Calculated properties

r2SCAN+rVV10 gives RbAlBr4 (space group Pnma) a cell volume per atom of 34.7 Å³/atom.

DFT (r2SCAN) predicts that intermetallic CaCoGa6 (space group P4/mmm, tetragonal) has a cell volume per atom of 17.6 Å³/atom.

DFT (r2SCAN) predicts that intermetallic SrNiPt (space group P-6m2, hexagonal) has a cell volume per atom of 21.6 Å³/atom.

r2SCAN+rVV10 predicts that C17H13FO2 (space group P-1, triclinic) has a cell volume per atom of 9.2 Å³/atom.

r2SCAN+rVV10 predicts that RhTc2O8 (rhodium technetium oxide) (space group C2/m, monoclinic) has a cell volume per atom of 12.6 Å³/atom.

DFT (r2SCAN) predicts that intermetallic Zr4Ga3Al (space group Pmm2, orthorhombic) has a cell volume per atom of 19.4 Å³/atom.

DFT (r2SCAN) gives intermetallic ScPd2Cu2 (space group C2/m, monoclinic) a cell volume per atom of 14.6 Å³/atom.

r2SCAN+rVV10 predicts that Cs3UNp2S6 (space group C2/m) has a cell volume per atom of 30.2 Å³/atom.

r2SCAN+rVV10 gives KTlCuBr4 (potassium thallium copper bromide) (space group P21/m, monoclinic) a cell volume per atom of 30.5 Å³/atom.

DFT (r2SCAN) predicts that Pr3Tl5 (space group Cmcm) has a cell volume per atom of 29.0 Å³/atom.

DFT (r2SCAN) gives LaAg2Al4 (space group Cmmm) a cell volume per atom of 20.0 Å³/atom.

r2SCAN+U predicts that SrMn2O4 (space group Pmmn) has a cell volume per atom of 13.3 Å³/atom.

DFT (r2SCAN) gives Li2PdSe2 (space group Cmc21) a cell volume per atom of 19.6 Å³/atom.

r2SCAN+rVV10 predicts that CsAcSe2 (cesium actinium selenide) (space group R-3m, rhombohedral) has a cell volume per atom of 38.2 Å³/atom.

DFT (r2SCAN) gives Hg2Os2O7 (space group Fd-3m) a cell volume per atom of 12.4 Å³/atom.

DFT (r2SCAN) predicts that Y4InC2Bi (space group P-6m2) has a cell volume per atom of 22.9 Å³/atom.